Simulation summary

compound; space group; case; functional; remark; result
the reaction CH3CCH* → CH3CC* + H* on Al/Cu-terminated η2-CuAl(001) (axes b < c < a); -; -; optB88-vdW//rev-vdW-DF2; not checked against measurements; reaction energy with each species adsorbed separately 0.75 eV
fragmentation of surface-bound SiH3CH3 into CH3 and SiH3 adsorbates on Si-terminated TaSi2(10-12) after preadsorption of 7.9 × 10¹⁴ Br atoms/cm²; -; A = 1.53 nm²; harmonic transition-state theory on rev-vdW-DF2; "this method missed its lab check on clean surfaces' barriers; the layer has a lower arrangement that the search missed; the surface itself rearranges; the layer rearranges into a higher form than its reference, and a lower one may exist; may include a further rebuilding of the surface"; log10 of the reactive sticking probability at 300 °C, assuming no blocking by the layer -36.0
amorphous In-Ga mixed oxide with a molar In-to-Ga ratio of 1:2; -; "In atom (with a share of the trapped electrons; neighbours O at 2.12, 2.14, 2.20 and 2.27 Å; nearest metal In at 2.78 Å; 6.19 Å from the defect) at interstitial H (charge -1; as a hydroxyl; nearest metals Ga at 2.3 Å, Ga at 2.5 Å, Ga at 2.5 Å, Ga at 2.6 Å and In at 3.0 Å)"; DFT-r2SCAN; "such values missed their lab check, which had only other elements; a learned potential made the glass; metals trap two of the electrons, and in HSE06 such forms are almost never as stable as charge +1; includes a lasting rearrangement of the glass"; "¹¹⁵In quadrupolar coupling constant C_Q -259 MHz; asymmetry parameter of the nuclear quadrupole interaction 0.64"
HfZrO4; Pc, #7; substitutional lanthanum on the hafnium site neighboring substitutional silicon on the hafnium site, ferroelectric orthorhombic phase with alternating (001) planes of Hf and Zr, q = 0, S = 1/2, near-C1 symmetry; DFT-HSE06; a lower, rearranged state exists; "summed spin population Σρ(Hf) -0.01 electrons; summed spin population Σρ(La) 0.01 electrons; summed spin population Σρ(O) 1.02 electrons; summed spin population Σρ(Si) 0.00 electrons; summed spin population Σρ(Zr) -0.01 electrons"
beta-Ga2O3; C2/m; Be on Ga's site next to S on O's site, charge 0, spin 1/2, on the Ga site with 4 O at a mean 1.84 Å and the O site with 3 Ga at a mean 1.91 Å, about Cs symmetry, nucleus: O with 1 Be at 1.61 Å and 2 Ga at 1.84 to 1.93 Å, 2.81 Å from the atom with the most spin, mean of 2 alike; DFT-HSE06; this charge is never the stable one; "¹⁷O A-tensor eigenvalue of smallest magnitude -2.47 MHz; oxygen-17 hyperfine interaction tensor eigenvalue with the middle absolute value -2.64 MHz; oxygen-17 hyperfine interaction tensor eigenvalue farthest from zero -26.8 MHz; core contribution to the ¹⁷O Fermi contact term 6.67 MHz"
gaseous RuMeF3; -; name: trifluoro(methyl)ruthenium; binary-encounter-Bethe (BEB) theory on G0W0 levels//ωB97X-D3(BJ); "not checked against measurements; a ground state's spin is unsure"; "total electron impact ionisation cross-section at 100 eV 11.8 Å²; total electron impact ionisation cross-section at 200 eV 10.4 Å²; total electron impact ionisation cross-section at 500 eV 6.62 Å²; total electron impact ionisation cross-section at 1000 eV 4.16 Å²"
[Hf(C6H4NO2)(OH)(H2O)5]²⁺ in aqueous solution; -; "dodecahedral, singlet, ligand bound by 1 carboxyl O and 1 ring N; ligand, in any protonation state: picolinate"; ωB97M-V/SMD//B3LYP-D4 with no outer waters; -; "intrinsic atomic orbital (IAO) charge of the Hf atom 1.75 e; intrinsic atomic orbital charge on the picolinate ligand -0.39 e; IAO charge per coordinated H2O (avg.) 0.21 e; net charge of the coordinated OH group in the intrinsic atomic orbital basis -0.43 e; most positive IAO partial charge among the hydrogen atoms 0.447 e"
InP:N (F-43m, N_N = 6.1×10²⁰ cm⁻³, 3.12% of P sites); -; periodically repeated neutral impurity, at the pure host's r2SCAN+rVV10 lattice constants, SOC not included; TASK on r2SCAN geometries; not checked against measurements; number of free carriers per dopant atom in the host bands 0.00